Calculated properties

(2×2)-O/Ru(0001) (0.25 ML, hcp hollow), surface Ru atom (bonded to O and 9 Ru, and to B of the adsorbate; 1.2 Å below the adsorbate-free surface's top heavy atom) beside reacted BH3 (split into BH2 (on O and Ru) and H (on Ru)), coverage 0.99 per nm²
functional: PBEsol ΔSCF on r2SCAN+rVV10 geometries
remark: its lab check passed, but had no case like this; other products may be lower
core-level Ru 3d5/2 binding energy (from the Fermi level, calibrated to one measured line): 280.06 eV
core-level Ru 3d5/2 binding-energy shift (relative to the substrate's own line): 0.07 eV

pristine RuAl(110), surface Ru atom (bonded to H, 6 Al and 4 Ru, and to C and In of the adsorbate; 0.2 Å above the adsorbate-free surface's top heavy atom; one of 2 alike) beside intact adsorbed InMe3, coverage 1.00 per nm²
functional: PBEsol ΔSCF on r2SCAN+rVV10 geometries
remark: its lab check passed, but had no case like this; its calibration, in a metal, may not carry over; at best metastable, as a reacted form is lower
core-level Ru 3d5/2 binding energy (from the Fermi level, calibrated to one measured line): 278.93 eV